Calculations on SiBr3 adsorbed on the Mo(110) surface with rev-vdW-DF2 (remark: some starts fell apart, so it may be short-lived) yield a shortest bond from adsorbate Br to surface Mo of 2.67 Å and a longest Br-Si bond length within the adsorbate of 2.67 Å.